Simulation summary

ZnO, nearest-neighbor v_O–v_O pair, charge +1, spin 1/2, about C1 symmetry, nucleus: Zn with 3 O at 1.95 to 1.97 Å, 5.58 Å from the atom with the most spin by r²SCAN on HSE06 geometries (remark: this charge is never the stable one) => C_Q(⁶⁷Zn) 23.0 MHz, spin-up minus spin-down electron count in the atom's Voronoi cell 0.036 electrons
InGaZnO4 (space group #10), F_i, Ga and Zn ordered in rows, charge 0, spin 1/2, about Cs symmetry, nucleus: Zn with 4 O at 1.96 to 1.99 Å, 3.53 Å from the atom with the most spin, mean of 2 alike by DD-PBE0 on HSE06 geometries (remark: the sign means little, as η is near 1) => C_Q(⁶⁷Zn) 6.66 MHz
diamond cubic Si (space group Fd-3m), Ge on Si's site next to Zn on Si's site, charge 0, spin 1, about Cs symmetry, nucleus: Zn with 3 Si at 2.33 to 2.44 Å and 1 Ge at 2.50 Å, part of the defect, 2.5 Å from the atom with the most spin by r²SCAN on HSE06 geometries (remark: the ground state is unsure) => C_Q(⁶⁷Zn) -29.5 MHz, spin-up minus spin-down electron count in the atom's Voronoi cell 0.207 electrons
4H-SiC, Zn_Si, 4H polytype, charge 0, spin 1, on the hexagonal site of Si, about Cs symmetry, nucleus: Zn with 4 C at 1.96 to 2.12 Å, part of the defect, 2.12 Å from the atom with the most spin by DD-PBE0 on HSE06 geometries => C_Q(⁶⁷Zn) -40.8 MHz, spin-up minus spin-down electron count in the atom's Voronoi cell 0.155 electrons